When Fe5Ni (C2/m) is calculated with DFT-PBE, the net spin moment is 2.3 μB/atom.